Simulation summary

Task: estimate the DD-r2SCAN result for a nearest-neighbor V_In–Al_Zn pair in indium gallium zinc oxide (InGaZnO₄) (space group P2/m, #10) (cation-ordered model, 6-fold O-coordinated In site, mean neighbour distance 2.19 Å, spin moment 1 μB at charge +1 and 2 μB at charge 0, higher-energy local minimum at charge +1) (remark: the same atoms are lower as another defect; may be a broken-symmetry spin state; one charge is never the lowest (negative U); the spin is unsure; the carrier's state changes on the way, so the curve is extrapolated; such barriers missed their lab check, and real ones can be far lower).
Answer: Marcus capture barrier (electron capture at charge +1) 0.40 eV

Task: estimate the hybrid DFT (HSE06) result for a nearest-neighbor Zn_Si–Sn_Si pair in c-elemental silicon (μ_tot(q = 0) = 0 μB, μ_tot(q = -1) = 1 μB) (remark: such barriers missed their lab check, and real ones can be far lower).
Answer: Marcus capture barrier (electron capture at charge 0) 0.73 eV and Marcus capture barrier (hole capture at charge -1) 0.28 eV

Task: estimate the DFT (r2SCAN) result for the point defect Tc_In in bixbyite diindium trioxide (6-coordinate In site, mean In–O bond length 2.19 Å, spin-only moments 2 μB (charge +2) and 3 μB (charge +1), charge +1 in a higher-lying local minimum) (remark: the host also self-traps holes; from an extrapolated curve; such barriers missed their lab check, and real ones can be far lower).
Answer: Marcus capture barrier (hole capture at charge +1) 0.01 eV

Q: What does HISS give for the point defect Hᵢ in periclase (magnesium monoxide) (μ_tot(q = +1) = 0 μB, μ_tot(q = 0) = 1 μB) (remark: one charge is never the lowest (negative U); other motions may carry the capture; one vibration describes it poorly; from an extrapolated curve; such barriers missed their lab check, and real ones can be far lower)?
A: The Marcus capture barrier (hole capture at charge 0) is 0.39 eV.

Q: What does HISS give for Zr on Si's site next to interstitial O in α-quartz SiO2 (space group P3221) (net spin 1 μB at charge -1 and 0 μB at charge -2, in a metastable form at charge -2) (remark: the carrier changes its orbital on the way; one vibration describes it poorly; other motions may carry the capture; such barriers missed their lab check, and real ones can be far lower)?
A: The Marcus capture barrier (electron capture at charge -1) is 0.23 eV.

Q: What does DFT (r2SCAN) give for interstitial H next to interstitial O in monoclinic HfO2 (space group P21/c) (net spin 1 μB at charge -2 and 0 μB at charge -3, in a metastable form at charge -2) (remark: one charge is never the lowest (negative U); the pair isn't bound at some charges; such barriers missed their lab check, and real ones can be far lower)?
A: The Marcus capture barrier (electron capture at charge -2) is 0.11 eV.

Q: What does DFT (r2SCAN) give for the point defect P_O in zincite (zinc monoxide) (μ_tot(q = +6) = 1 μB, μ_tot(q = +5) = 0 μB) (remark: it has rearranged away from the named sites; the same atoms are lower as another defect; an unsure charge correction; one vibration describes it poorly; one charge would lose its carrier to a band; from an extrapolated curve; such barriers missed their lab check, and real ones can be far lower)?
A: The Marcus capture barrier (electron capture at charge +6) is 0.47 eV and the Marcus capture barrier (hole capture at charge +5) is 0.88 eV.

Task: estimate the DFT (r2SCAN) result for a nearest-neighbor Nᵢ–Sc_Ga pair in wurtzite gallium mononitride (μ_tot(q = +2) = 1 μB, μ_tot(q = +1) = 2 μB) (remark: other motions may carry the capture; the carrier changes its orbital on the way; one charge would lose its carrier to a band; from an extrapolated curve; such barriers missed their lab check, and real ones can be far lower).
Answer: Marcus capture barrier (electron capture at charge +2) 0.39 eV

Task: estimate the hybrid DFT (HSE06) result for Ti on Hf's site in HfSiO4 (space group I41/amd) (net spin 1 μB at charge -1 and 2 μB at charge -2) (remark: the carrier changes its orbital on the way; such barriers missed their lab check, and real ones can be far lower).
Answer: Marcus capture barrier (electron capture at charge -1) 0.02 eV

Task: estimate the DFT (r2SCAN) result for the point defect Nᵢ in monoclinic zirconium(IV) oxide (spin magnetic moments of 0 and 1 μB in charge states +5 and +4, respectively, metastable in charge state +5) (remark: one charge is never the lowest (negative U); an unsure charge correction; other motions may carry the capture; one charge would lose its carrier to a band; the carrier changes its orbital on the way; from an extrapolated curve; such barriers missed their lab check, and real ones can be far lower).
Answer: Marcus capture barrier (electron capture at charge +5) 1.59 eV

Q: What does HISS give for the point defect Rh_Hf in ordered Hf₀.₅Zr₀.₅O₂ (space group Pc, #7) (μ_tot(q = 0) = 1 μB, μ_tot(q = -1) = 0 μB) (remark: the host also self-traps holes; such barriers missed their lab check, and real ones can be far lower)?
A: The Marcus capture barrier (hole capture at charge -1) is 0.43 eV.

Task: estimate the DD-r2SCAN result for the point defect Cr_La in A-type lanthanum sesquioxide (spin magnetic moments of 4 and 5 μB in charge states -1 and -2, respectively, metastable in charge state -1) (remark: one charge is never the lowest (negative U); the spin is unsure; such barriers missed their lab check, and real ones can be far lower).
Answer: Marcus capture barrier (electron capture at charge -1) 0.00 eV

Q: What does DD-r2SCAN give for the point defect Ga_P in cubic gallium monophosphide (μ_tot(q = +1) = 3 μB, μ_tot(q = 0) = 2 μB) (remark: the spin is unsure; such barriers missed their lab check, and real ones can be far lower)?
A: The Marcus capture barrier (electron capture at charge +1) is 2.28 eV, the classical capture barrier from the configuration-coordinate curves (hole capture at charge 0) is 0.04 eV and the Marcus capture barrier (hole capture at charge 0) is 0.02 eV.

Q: What does hybrid DFT (HSE06) give for the point defect Ga_As in zinc blende gallium monoarsenide (space group F4̄3m, #216) (μ_tot(q = +1) = 3 μB, μ_tot(q = 0) = 2 μB) (remark: the spin is unsure; such barriers missed their lab check, and real ones can be far lower)?
A: The Marcus capture barrier (electron capture at charge +1) is 0.95 eV, the classical capture barrier from the configuration-coordinate curves (hole capture at charge 0) is 0.02 eV and the Marcus capture barrier (hole capture at charge 0) is 0.02 eV.

Q: What does DD-r2SCAN give for a nearest-neighbor V_Ga–Ca_Ga pair in β-gallium sesquioxide (space group C2/m, #12) (4-fold O-coordinated Ga site (mean distance 1.84 Å) and 6-fold O-coordinated Ga site (mean distance 2.00 Å), total magnetic moment 0 μB for q = -2 and 1 μB for q = -3, metastable configuration for q = -2) (remark: one charge is never the lowest (negative U); may be a broken-symmetry spin state; the pair isn't bound at some charges; an unsure charge correction; the carrier's state changes on the way, so the curve is extrapolated; such barriers missed their lab check, and real ones can be far lower)?
A: The Marcus capture barrier (electron capture at charge -2) is 0.50 eV.

Task: estimate the DD-r2SCAN result for a nearest-neighbor Hᵢ–Si_N pair in β-trisilicon tetranitride (space group P6₃/m, #176) (3-coordinate N site, mean N–Si bond length 1.73 Å, spin-only moments 0 μB (charge +2) and 1 μB (charge +1), charge +1 in a higher-lying local minimum) (remark: one charge is never the lowest (negative U); the pair isn't bound at some charges; such barriers missed their lab check, and real ones can be far lower).
Answer: Marcus capture barrier (electron capture at charge +2) 0.86 eV, classical capture barrier from the configuration-coordinate curves (hole capture at charge +1) 1.05 eV and Marcus capture barrier (hole capture at charge +1) 0.82 eV